Simulation summary

r2SCAN, of the electrons alone, at long wavelengths run on HgRbF3 (P2_1/m, No. 11) finished: real part of the refractive index = 1.441, birefringence Δn = 0.051
r2SCAN, of the electrons alone, at long wavelengths run on SrCaNF (R3m) finished: real part of the refractive index = 2.037, birefringence Δn = 0.188
r2SCAN, of the electrons alone, at long wavelengths run on MgSrLi2Sb2 (P-3m1, No. 164) finished: real part of the refractive index = 3.179, birefringence Δn = 0.018
r2SCAN, of the electrons alone, at long wavelengths run on CdBiO2Cl (P2_1/m, No. 11) finished: real part of the refractive index = 2.095, birefringence Δn = 0.125
r2SCAN, of the electrons alone, at long wavelengths run on K2Si4O9 (P-3, No. 147) finished: real part of the refractive index = 1.479, birefringence Δn = 0.002 [lab value: K2Si4O9 (amorphous): refractive index = 1.495 (at 589 nm)]
r2SCAN, of the electrons alone, at long wavelengths run on SnBaF6 (R-3, No. 148) finished: real part of the refractive index = 1.525, birefringence Δn = 0.030
r2SCAN, of the electrons alone, at long wavelengths run on TiRb2O3 (P2_1/m, No. 11) finished: real part of the refractive index = 1.768, birefringence Δn = 0.042
r2SCAN, of the electrons alone, at long wavelengths run on Na2LiN3O9 (Cc, No. 9) finished: real part of the refractive index = 1.516, birefringence Δn = 0.233
r2SCAN, of the electrons alone, at long wavelengths run on ordered LiSb0.5As0.5 (P2_12_12_1, No. 19) finished: real part of the refractive index = 3.560, birefringence Δn = 0.493
r2SCAN, of the electrons alone, at long wavelengths run on Rb2CaHf3O8 (R-3m) finished: real part of the refractive index = 1.769, birefringence Δn = 0.256
r2SCAN, of the electrons alone, at long wavelengths run on Cs3LuF6 (Fm-3m) finished: real part of the refractive index = 1.465, birefringence Δn = 0.000
r2SCAN, of the electrons alone, at long wavelengths run on NaC4N3 (R-3c, No. 167) finished: real part of the refractive index = 1.631, birefringence Δn = 0.282